Calculated properties

Crystal  Symmetry  Method  Result
Rb2SiTe3O12  R-3m  HSE06  theoretical band gap 2.75 eV
CuZnF4  Cmmm  r2SCAN+U  Cu-site V_zz 29.2 ×10²¹ V/m²; Cu-site field-gradient asymmetry parameter 0.19; size of the Cu NMR quadrupolar coupling C_Q 155 MHz; frequency of the uppermost Cu NQR line 78.1 MHz; Zn-site V_zz -4.77 ×10²¹ V/m²; Zn-site field-gradient asymmetry parameter 0.70